Calculated properties

formula	case	functional	remark	initial-state Ge 2p binding-energy shift from the perfect crystal (mean over 3 atoms 3.0 Å from the defect's centre) [eV]	initial-state Ge 2p binding-energy shift from the perfect crystal (mean over 3 atoms 3.4 Å from the defect's centre) [eV]	initial-state Ge 2p binding-energy shift from the perfect crystal (mean over 6 atoms 4.1 Å from the defect's centre) [eV]	initial-state Ge 2p binding-energy shift from the perfect crystal (mean over 3 atoms 5.0 Å from the defect's centre) [eV]
germanium	Bi$_{\mathrm{Ge}}$–Si$_{\mathrm{Ge}}$ center, at the experimental lattice parameters, charge state +1	r²SCAN	such values missed their lab check; one k-point can split like atoms by about 0.3 eV	0.18	0.41	0.23	0.15